We ran HISS on V_O–S complex near the a-HfO₂/a-In₂O₃ interface (distance from interface 1 into the amorphous HfO₂: 0.0 Å) (remark: one site in one model; a metastable level in HSE06; includes a wider rearrangement of the stack; its depth differs with its charge; the same calculation in HSE06 missed its lab check) and found that its transition level above valence band of amorphous In2O3 (+3/+2) is 1.35 eV.